Calculated properties

## decomposition of Co(CO)4* to Co(CO)3* + CO* on the (110) face of CoAl terminated by both aluminum and cobalt and carrying 14.3 Al adatoms per square nanometer, 0.91 nm² cell
optB88-vdW//rev-vdW-DF2 results
remark: the same calculation in rev-vdW-DF2 missed its lab check on clean surfaces' barriers; the surface itself rearranges; no saddle was found on the path
energy of the highest point on the proposed path relative to the adsorbed reactant: 0.29 eV
apparent activation energy along the proposed path, relative to the reactant in the gas phase: -2.28 eV

## RhH(CO)4* dissociation into RhH(CO)3* and CO* on O-precovered Rh(111) (7.9 O/nm²), 1.01 nm² cell
rev-vdW-DF2 results
remark: this method missed its lab check on clean surfaces' barriers; a ligand is bound by another atom than usual; the layer rearranges into a higher form than its reference, and a lower one may exist; an adsorbed state may be short-lived; it may split as it lands; the search may have missed a lower arrangement of the layer; no saddle, and the path may rise further
energy of the highest point on the proposed path relative to the adsorbed reactant: 0.23 eV

## bond cleavage in adsorbed MoBr3 yielding MoBr2* + Br* on the Mo/Si termination of tetragonal MoSi2(110)
optB88-vdW//rev-vdW-DF2 results
remark: the same calculation in rev-vdW-DF2 missed its lab check; no saddle, and the path may rise further; the top lies below the separated reactants or products
energy of the highest point on the proposed path relative to the adsorbed reactant: 0.06 eV

## SiH2I2* → SiHI2* + H* on Br-precovered, Si-terminated TaSi2(10-12) (7.9 Br/nm²), 1.53 nm² cell
r²SCAN+rVV10//rev-vdW-DF2 results
remark: the same calculation in rev-vdW-DF2 missed its lab check on clean surfaces' barriers; the surface itself rearranges; an adsorbed state may be short-lived; it may split as it lands; the layer has a lower arrangement that the search missed; the layer rearranges into a higher form than its reference, and a lower one may exist; may include a further rebuilding of the surface; the barrier may be far too high, as the top wasn't joined to the reactant; no saddle, as the path falls straight to the products
energy of the highest point on the proposed path relative to the adsorbed reactant: 2.35 eV

## reaction MoH2(EtCp)2* → MoH2(EtCp)* + (EtCp)* on Mo(110) precovered with 9.1 CO per nm², 1.75 nm² cell
optB88-vdW//rev-vdW-DF2 results
remark: the same calculation in rev-vdW-DF2 missed its lab check on clean surfaces' barriers; an adsorbate's ring lies on the surface, and has nearly left its metal; an adsorbed state may be short-lived; the barrier may be far too high, as the path may not begin at the reactant's lowest pose; the barrier may be far too high, as the top wasn't joined to the reactant; no saddle, as the path falls straight to the products
energy of the highest point on the proposed path relative to the adsorbed reactant: 0.88 eV

## reaction Al(CH3)(Cp)* → Al(CH3)* + (Cp)* on Al-terminated NiAl(100)
r²SCAN+rVV10//rev-vdW-DF2 results
remark: the same calculation in rev-vdW-DF2 missed its lab check; an adsorbate's ring lies on the surface, and has nearly left its metal; no saddle, as the path falls straight to the products; the top lies below the separated reactants or products
energy of the highest point on the proposed path relative to the adsorbed reactant: -0.10 eV

## elementary step SiBr2I2* → SiBr2I* + I* on the Si-terminated (210) surface of TiSi (cell with b < c < a)
optB88-vdW//rev-vdW-DF2 results
remark: the same calculation in rev-vdW-DF2 missed its lab check; an adsorbate has partly split; it probably has a faster way to split; no saddle, as the path falls straight to the products; further bonds break past the saddle
energy of the highest point on the proposed path relative to the adsorbed reactant: 0.01 eV

## the reaction Al(CH3)2Cl* → Al(CH3)Cl* + CH3* on Al-terminated Al3Ti(110) precovered with 3.6 N(CH3)2 per nm², 1.4 nm² cell
rev-vdW-DF2 results
remark: this method missed its lab check on clean surfaces' barriers; an adsorbed state may be short-lived; the layer rearranges into a higher form than its reference, and a lower one may exist; no saddle, as the path falls straight to the products
energy of the highest point on the proposed path relative to the adsorbed reactant: 0.21 eV

## dissociation of adsorbed IrH(PF3)4 into adsorbed Ir(PF3)4 and H on the Al/Ir-terminated IrAl(110) surface
optB88-vdW//rev-vdW-DF2 results
remark: the same calculation in rev-vdW-DF2 missed its lab check; the barrier may be far too high, as the top wasn't joined to the reactant; no saddle, as the path falls straight to the products; further bonds break past the saddle
energy of the highest point on the proposed path relative to the adsorbed reactant: 0.71 eV
apparent activation energy along the proposed path, relative to the reactant in the gas phase: -0.06 eV

## Al(CH3)2Cl* → Al(CH3)Cl* + CH3* on RuAl(100) with Al termination and a CO precoverage of 11.2 per nm², 1.07 nm² cell
r²SCAN+rVV10//rev-vdW-DF2 results
remark: the same calculation in rev-vdW-DF2 missed its lab check on clean surfaces' barriers; the layer rearranges into a higher form than its reference, and a lower one may exist; the barrier may be far too high, as the top wasn't joined to the reactant; no saddle, as the path falls straight to the products
energy of the highest point on the proposed path relative to the adsorbed reactant: 2.92 eV
apparent activation energy along the proposed path, relative to the reactant in the gas phase: 2.58 eV

## acac dissociation from adsorbed Ir(acac)(CO)2 into Ir(CO)2* + acac* on Al-precovered Ir(211) (4.4 Al/nm²), 1.82 nm² cell, acac: acetylacetonate
r²SCAN+rVV10//rev-vdW-DF2 results
remark: the same calculation in rev-vdW-DF2 missed its lab check on clean surfaces' barriers; an adsorbed state may be short-lived; no saddle, as the path falls straight to the products
energy of the highest point on the proposed path relative to the adsorbed reactant: 0.09 eV

## reaction Al(N(CH3)2)2(Me-amd)* → Al(N(CH3)2)2* + Me-amd* on Al-terminated Ni2Al3(10-11), Me-amd: N,N'-dimethylacetamidinate
r²SCAN+rVV10//rev-vdW-DF2 results
remark: the same calculation in rev-vdW-DF2 missed its lab check; the barrier may be far too high, as the path may not begin at the reactant's lowest pose; no saddle, as the path falls straight to the products
energy of the highest point on the proposed path relative to the adsorbed reactant: 0.51 eV
apparent activation energy along the proposed path, relative to the reactant in the gas phase: -2.91 eV